the gas-phase reaction TeCl(NHtBu) → TeCl + NHtBu was studied in PBE0-D3(BJ), where its initial-state Te-N bond length for the ligand that is lost equals 1.961 Å, its overall Wiberg-Mayer bond order between the leaving ligand and the rest of the complex equals 1.04, its relaxed stretching force constant of the bond being broken equals 317 N/m, its q$_{Bader}$(LG), reactant (LG = leaving group) equals -0.38 e and its electronic dissociation energy with fragments kept at their geometries in the reactant equals 265 kJ/mol.